Calculated properties

Calculations on Ag₂B₂SSe₃ (space group P1, #1) with DFT (r2SCAN) yield a median of the energy distribution of optical transitions of 5.367 eV. Calculations on a W atom occupying a Nb lattice site (W(Nb)) in VNb₂TaC₄ (space group P4/mmm, #123) (1/8 substitution) with vdW-DF-cx (remark: doubtful: the cells may differ in a second way, such as a distortion that only some of them made, so their differences needn't come from the stated change) yield a near-Fermi-level density of states (DOS, window half-width ≈ 0.4 eV) of 0.446 states/eV per atom. With BLYP, we obtain for BaAgIn6 (space group P4/mmm) a near-Fermi-level density of states (DOS, window half-width ≈ 0.4 eV) of 0.341 states/eV per atom. With DFT (r2SCAN), we obtain for Sc₂CuAg₃Al₆ (space group P6̄m2, #187) a mass density of 5.115 g/cm^3, an average nearest-neighbor distance ⟨dNN⟩ of 2.663 Å, a cell parameter a of 5.316 Å, a unit-cell edge length c of 8.476 Å, an avg. distance from Cu to its 6 NNs of 2.558 Å and an avg. distance from Ag to its 6 NNs of 2.636 Å. With AM05, we obtain for the (100) face of PtPb₂ (space group I4/mcm, #140) (13.9 Å slab) a work function Φ of 3.48 eV. With HISS, we obtain for a neutral vacant Al site (VAl) (site 3 of 4) in ordered Ga₀.₁₂₅Al₀.₈₇₅P (space group P4̄2m, #111) (64-atom supercell) (remark: doubtful) a calculated widest band gap in the vicinity of the Fermi level of 1.367 eV. Calculations on the (112̄0) face of GaAlAsSb (space group R3m, #160) (10.4 Å slab) with DFT (PBEsol) yield an E_vac − E_CBM of 4.35 eV. With r²SCAN+rVV10, we obtain for a Si atom occupying a Ni lattice site (SiNi) in L12 Ni₃Fe (space group Pm3̄m, #221) (1/24 substitution) a near-Fermi-level density of states (DOS, window half-width ≈ 0.4 eV) of 0.662 states/eV per atom, a near-EF spin polarization of -56.67 %, a total spin moment per cell of 40.92 Bohr magnetons and a max. atomic spin moment ms of 3.202 Bohr magnetons. Calculations on a neutral Ni antisite on the Sb site (NiSb) (5-fold site) in La₂Pd₄NiSb₃ (space group P4̄m2, #115) (30-atom supercell) with DFT (r2SCAN) yield an average outward displacement of the defect's nearest neighbors of -0.176 Å and a largest displacement of a host atom of 0.247 Å. With hybrid DFT (HSE06), we obtain for TlSn₂Br₅ (space group Fmmm, #69) a calculated widest band gap in the vicinity of the Fermi level of 3.085 eV and a calculated electronic gap between occupied and empty levels of 3.085 eV. Calculations on a Sn atom occupying an In lattice site (SnIn) in Ni3Sn-type Ti₃In (1/6 substitution) with MS-B86bl (remark: doubtful: it includes the strain energy of another functional's geometry) yield a substitution energy E_sub of -0.75 eV. With hybrid DFT (HSE06), we obtain for a neutral vacant Hf site (Va(Hf)) in HfNb₂V₃N₆ (space group P3m1, #156) (relative to the pure elements, supercell of 48 atoms) (remark: doubtful: it includes the strain energy of another functional's geometry) a ΔEf of 1.31 eV.